V_O + H near the GeO2/Ge(001) interface (0.4 Å deep in a-GeO2, measured from interface 1) was studied in HISS (remark: one site in one model; shallow levels aren't counted; the passivant doesn't stay bonded at the defect), where its ground-state charge state in the p-type limit (EF at the Ge VBM) equals 1 e and its defect charge state with the Fermi level at the Ge conduction band edge equals -1 e.